{"formula": "substitutionally Si-doped MgZnO2 (Pmc21), Si_Mg on 3.12% of the Mg sites, 6.6×10²⁰ cm⁻³", "case": "ordered alloy, periodic array of neutral dopants, at the undoped r2SCAN lattice", "xc": "r²SCAN", "remark": "the same calculation in HSE06 missed its lab check", "change from spin-orbit coupling in the optical effective mass (undoped host with as many electrons in rigid bands) [%]": 0.0}
{"formula": "ZnO (P63mc) with Bi on 2.78% of the Zn sites (1.2×10²¹ cm⁻³)", "case": "periodic array of neutral dopants, at the undoped r2SCAN lattice", "xc": "r²SCAN", "remark": "the same calculation in HSE06 missed its lab check", "change from spin-orbit coupling in the optical effective mass (undoped host with as many electrons in rigid bands) [%]": 0.0}
{"formula": "cubic SrTiO3 (Pm-3m) with H on 1.23% of the O sites (6.2×10²⁰ cm⁻³)", "case": "periodic array of neutral dopants, at the undoped r2SCAN lattice", "xc": "r²SCAN", "remark": "the same calculation in HSE06 missed its lab check", "change from spin-orbit coupling in the optical effective mass (undoped host with as many electrons in rigid bands) [%]": 2}
{"formula": "AlAs (F-43m) with Mg on 6.25% of the Al sites (1.4×10²¹ cm⁻³)", "case": "periodic array of neutral dopants, at the undoped r2SCAN lattice", "xc": "r²SCAN", "remark": "the same calculation in HSE06 missed its lab check", "change from spin-orbit coupling in the optical effective mass (undoped host with as many holes in rigid bands) [%]": 22}